O at the N position (site 2 of 3) in YScInN$_3$ (space group Imm2) (1 of 15 replaced) was studied in PBEsol, where its computed max. energy gap near E$_F$ equals 1.231 eV and its computed energy of the lowest unoccupied state relative to the highest occupied state equals 0.000 eV. Ag$_2$Al$_3$ (space group P$\bar{3}$m1) was studied in PBEsol, where its atomic volume equals 17.5 Å³ per atom. Within r2SCAN, Mg substituting for Sn (site 1 of 2) in Au3In4Sn2 (space group P3m1) (1 in 8) (remark: doubtful) is found to have a substitution energy E$_{sub}$ of -1.02 eV. Within PBEsol, a neutral B vacancy defect (site 2 of 2) in Cd$_5$B$_3$O$_9$Cl (space group Cm) (cell size N$_{atoms}$ = 36) is found to have a total spin magnetic moment of the cell of 1 μ_B and a maximum local spin moment of 0.364 μ_B.